{"compound": "rhombohedral Ca2 Cd1 Rh3", "space_group": "R-3m, #166", "method": "DFT (r2SCAN)", "cell volume per atom [Å^3/atom]": 19}
{"compound": "orthorhombic Co1 Hf2 N1", "space_group": "Cmcm, #63", "method": "HSEsol", "density of states within about 0.2 eV of the Fermi energy [states/eV per atom]": 0.351}
{"compound": "monoclinic ordered Si0.5Sn0.5O2", "space_group": "P21/c, #14", "method": "DFT (r2SCAN)", "⟨dNN⟩ (Si site, 6-fold coordination) [Å]": 1.817}
{"compound": "monoclinic Br1 Fr1 I2 Rb2", "space_group": "Cm, #8", "method": "hybrid DFT (HSE06)", "theoretical electronic band gap [eV]": 4.7}
{"compound": "Ba2PI", "space_group": "P-3m1", "method": "PET-OMat-S (machine-learned potential)", "remark": "without LO-TO splitting", "ω_max(Γ) [1/cm]": 215}
{"compound": "cubic O6 Os1 Rb2 Sr1", "space_group": "Fm-3m, #225", "method": "DFT-PBEsol", "cell volume per atom [Å^3/atom]": 16}
{"compound": "monoclinic Mn6 S1 Se2 Te3", "space_group": "Pm, #6", "method": "HISS", "remark": "not the ground state", "maximum atom-resolved spin moment [Bohr magnetons]": 4.674}
{"compound": "trigonal Ag1 Al1 S2", "space_group": "P3m1, #156", "method": "PET-MAD-S 1.6 (machine-learned potential)", "E_f [eV per atom]": -0.9}
{"compound": "Sr2CAs2ClBr", "space_group": "Cm", "system": "-1% uniaxial strain along [010]", "method": "DFT (r2SCAN)", "theoretical electronic band gap [eV]": 1.5}
{"compound": "cubic Cr3 Ir1 N1", "space_group": "Pm-3m, #221", "method": "hybrid DFT (HSE06)", "density of states within about 0.4 eV of the Fermi energy [states/eV per atom]": 0.843}
{"compound": "rhombohedral Ge1 Li1 P1 Se1", "space_group": "R3m, #160", "method": "HSE12s", "theoretical electronic band gap [eV]": 0.9}
{"compound": "zinc-blende Sn0.5Ge0.5", "system": "biaxially strained by +3% in the (001) plane", "method": "hybrid DFT (HSE06)", "ΔE vs. the undeformed cell [meV atom⁻¹]": 14.57, "mean biaxial stress (tension positive) [GPa]": 2.632}